Computed values

Mn2VO5 in C2/c / r2SCAN+rVV10 / G 54 GPa / Young modulus 140 GPa
perovskite LaLuO$_3$, neutral lanthanum monovacancy (VLa) / r²SCAN / ΔM$_{tot}$ per vacancy 0.00 μB
AlZr$_4$N$_3$ in P6$_3$/mmc, phosphorus at an interstitial site (P$_{i}$) / r²SCAN / binding energy for single-P insertion 0.48 eV / ΔV$_{rel}$(P_i) 1.9 Å³ / change in the cell's net magnetic moment due to a single phosphorus interstitial 0.00 μB
GeO in P2$_1$2$_1$2$_1$, sulfur at an interstitial site (S$_{i}$) / the study of a defect (r2SCAN, against HSE06's band edges) / defect formation energy E$_f$ (E$_F$ at midgap, most favorable chemical potentials) 1.92 eV / energy to form the interstitial from its elemental reservoir at a mid-gap Fermi level 1.32 eV
PtSnS in Pca2$_1$ / r2SCAN, Reuss's bound at 300 K / B$_R$ (300 K, r2SCAN) 121.3 GPa
YAgTe$_2$ in P$\bar{4}$2$_1$m / derived from a search for surface states (r2SCAN+rVV10) / surface band gap as a percentage of the bulk gap at the semi-local level 100 %
Al$_4$Si in I4/m, boron at an interstitial site (B$_{i}$) / r²SCAN / binding energy for single-B insertion -1.25 eV / ΔV$_{rel}$(B_i) 15.1 Å³ / change in the cell's net magnetic moment due to a single boron interstitial 0.00 μB
YNi$_4$Si(1 1 0) in Cmmm / r²SCAN (remark: on the Ni side of (110), with the saddle 0.24 eV below the gas) / r2SCAN H$_2$(g) dissociative chemisorption barrier 0 eV
Sn$_2$Sb$_2$Te$_5$ in P$\bar{3}$m1 / LDA / cell volume per atom 30.5 Å^3/atom
NdTh2Pd2Si4 in C2/m, neutral Th vacancy / r²SCAN (remark: 4f moments left out) / ΔM$_{tot}$ per vacancy 0.00 μB
Hf4Ru12C3 in P4/mmm / r²SCAN / bulk modulus 271 GPa
hexagonal Ni$_3$Sn / r²SCAN / G 74 GPa / Young modulus 197 GPa